unsupported 6-cation-layer HfO2 (101) slab cleaved from the tetragonal P42/nmc phase, indexed on a 3.6 × 3.6 × 5.2 Å cell, with 2 H2O taken up on each face, doped with 1 Al for Hf and 1 interstitial H per 45 Å² cell, dopants in the outermost cation layer at the face with the lower vacuum level before doping
functional: PBEsol on r2SCAN+rVV10 geometries
remark: the same calculation in r2SCAN+rVV10 missed its lab check; the doped film is only metastable; the doped film is only metastable with the dopants in the middle
segregation energy from the film's middle (negative if favorable): -1.196 eV per Al

isolated slab with 6 metal-atom layers built from bulk P21/c ZrO2 in the (-111) orientation, 2×1 cell with bare faces: 2 Al substituted for Zr, 1 V_O, 89 Å² cell, dopant layer = 2nd cation layer from the surface
functional: r2SCAN on r2SCAN+rVV10 geometries
remark: the same calculation in r2SCAN+rVV10 missed its lab check
segregation energy from the film's middle (negative if favorable): -0.171 eV per Al